Computed values

formula; symmetry; case; theory; remark; total magnetic moment per cell [μB]; maximum spin magnetic moment on a single atom [μB]
MnBaF4; Cmc21, #36; Fe at the Mn position, 1/4 substitution; PBEsol+U; not the ground state; 19; 4.687